Computed values

Within DFT-PBEsol, FeGa4 (space group #229) (remark: doubtful) is found to have a highest zone-centre vibration of the computed cell of 340.2 cm⁻¹, a Poisson's ratio (Hill average) of 0.276, a longitudinal speed of sound in a polycrystal of 5.249 km/s, a transverse speed of sound in a polycrystal of 2.919 km/s and an elastic Debye temperature of 379.4 K.
Fe (space group #139) (+2.4% [001] uniaxial strain, lateral dimensions fixed) was studied in EAM (force field), where its highest zone-centre vibration of the computed cell equals 242.4 cm⁻¹.
AuCuO (space group #67) was studied in DFT-PBE, where its highest zone-centre vibration of the computed cell equals 634.0 cm⁻¹.
AgTaO3 (space group #167) was studied in DFT-PBEsol, where its highest zone-centre vibration of the computed cell equals 903.4 cm⁻¹.